compound & space group & method & elastic constant (C11) [GPa] & elastic constant (C12) [GPa] & elastic constant (C13) [GPa] & elastic constant (C33) [GPa] & elastic constant (C44) [GPa] & elastic constant (C14) [GPa] \\
\hline
RbCdN3O6 & R3 & DFT (r2SCAN) & 54.2 & 27.2 & 27.5 & 49.5 & 19.7 & 5.1 \\